Computed values

Task: estimate the PBEsol result for AlScGa3InN6 (R3).
Answer: average electron effective mass 0.20 m_0

Q: What does r2SCAN give for ZrCu3NaTe2S2 (Cmm2)?
A: The average electron effective mass is 0.90 m_0.